Computed values

When tetragonal SnPbK2Cl6 (space group P4/mmm) is calculated with PBE+SOC, the electron effective mass m* is 0.15 m_0.

We ran GGA-PBEsol on rhombohedral Li2PBiO6 (space group R3) and found that its electron effective mass m* is 0.55 m_0.

When monoclinic Ga5P2As3 (space group Cm) (+4.5% uniaxial strain parallel to [100]) is calculated with GGA-PBEsol, the electron effective mass m* is 0.04 m_0.

As measured, PbSe (Fm-3m) has an electron mass of 0.3 m_e (NaCl type, 300 K, density-of-states). We ran PW91 on rock-salt PbSe (space group Fm-3m) and found that its electron effective mass m* is 0.13 m_0.

We ran GGA-PBEsol on rhombohedral AlInO3 (space group R32) and found that its electron effective mass m* is 0.25 m_0.

We ran GGA-PBEsol on trigonal AlGa2N3 (space group P3m1) (+2% biaxial strain in (11-20), no Poisson relaxation) and found that its electron effective mass m* is 0.20 m_0.

We ran DFT-LDA on tetragonal TiHfO4 (space group I-4m2) (+1.5% biaxial strain in (110), no Poisson relaxation) and found that its electron effective mass m* is 0.77 m_0.

When monoclinic V2NbTaO10 (space group Pm) is calculated with GGA-PBEsol, the electron effective mass m* is 1.29 m_0.

Experiment gives unstrained TiO2 (anatase, I41/amd) an electron mass of 1 m_e (smallest effective mass, slightly oxygen-deficient). We ran GGA-PBE on brookite TiO2 (space group Pbca) (+3% uniaxial strain along [010], other dimensions held) and found that its electron effective mass m* is 1.51 m_0.

When cubic perovskite CdCsF3 (space group Pm-3m) (+2.4% uniaxial strain parallel to [001]) is calculated with PBE+D3, the electron effective mass m* is 0.39 m_0.

When In5ScN6 (space group Cm) is calculated with GGA-PBE, the electron effective mass m* is 0.07 m_0.

When inverse spinel MgGa2O4 (space group Imma) is calculated with GLLB-SC, the electron effective mass m* is 0.32 m_0.

In the lab, SnO2 (P42/mnm) shows an electron mass of 0.3 m_e (density-of-states). When tetragonal rutile SnO2 is calculated with PBEsol+U, the electron effective mass m* is 0.18 m_0.

We ran mBJ on orthorhombic Ge2SSe (space group Pmn2_1) and found that its electron effective mass m* is 0.35 m_0.

When monoclinic GeSi5N8 (space group Pm) (+2.4% biaxial strain in (010), no Poisson relaxation) is calculated with GFN1-xTB (tight binding), the electron effective mass m* is 0.90 m_0.

When hexagonal MoWS4 (space group P-6m2) is calculated with DFT-LDA, the electron effective mass m* is 0.51 m_0.

We ran PBE+D3(BJ) on Mo4SSe7 (space group Cm) (+1.6% uniaxial strain along [010], other dimensions held) (remark: doubtful) and found that its electron effective mass m* is 0.57 m_0.

When cubic ThO2 (biaxial ε∥ = +2%, (001) plane) is calculated with r2SCAN meta-GGA (remark: doubtful), the electron effective mass m* is 1.51 m_0.

We ran PBE+rVV10L on cubic HfSiO4 (space group F-43m) (in the GeSiO4 lattice) and found that its electron effective mass m* is 0.65 m_0.

We ran optB86b-vdW on InB7N8 (space group Cmm2) (at 2 GPa) and found that its electron effective mass m* is 0.81 m_0.

We ran PBE+D3(BJ) on hexagonal Al4Se3S (space group P-6m2) and found that its electron effective mass m* is 0.68 m_0.

We ran rSCAN on trigonal Al3Ga3P5As (space group P3m1) (biaxial ε∥ = +0.5%, (0001) plane) and found that its electron effective mass m* is 0.32 m_0.

When tetragonal Zr3HfO8 (space group P-4m2) (biaxial ε∥ = -0.8%, (001) plane) is calculated with GGA-PBEsol, the electron effective mass m* is 0.85 m_0.

When rhombohedral SnSi5N8 (space group R-3m) is calculated with GFN1-xTB (tight binding), the electron effective mass m* is 0.29 m_0.

We ran GGA-PBE on Li2SrNb2O7 (space group I4/mmm) and found that its electron effective mass m* is 0.43 m_0.

We ran PBEsol+D3 on trigonal Zn3SeTe2 (space group P3m1) and found that its electron effective mass m* is 0.09 m_0.

We ran GGA-PBE on orthorhombic InSc5N6 (space group Cmmm) (biaxial ε∥ = -1%, (100) plane) and found that its electron effective mass m* is 0.27 m_0.

When AlB3As4 (space group Amm2) is calculated with r2SCAN meta-GGA, the electron effective mass m* is 0.32 m_0.

When trigonal Mg2CaN2 (space group P-3m1) is calculated with GGA-PBE, the electron effective mass m* is 0.21 m_0.

When a sheet of InTe is calculated with GGA-PBE, the electron effective mass m* is 0.34 m_0.

When tetragonal AlLuBi2O6 (space group P4/mmm) is calculated with LAK, the electron effective mass m* is 0.18 m_0.

When CdSn3O4 (space group P4mm) (on the lattice of MgSn3O4) is calculated with optB88-vdW, the electron effective mass m* is 0.98 m_0.